Simulation summary

| crystal | space group | theory | result |
|---|---|---|---|
| FeRhF8 | C2/m | r2SCAN | maximum local moment m_max 4.01 μB; μ0M 0.00 T; ferromagnetic stabilization energy relative to the lowest competing magnetic order -37 meV per magnetic atom |
| Ne2MoS2 | P-3m1 | HSE06 | calculated smallest direct gap 2.14 eV |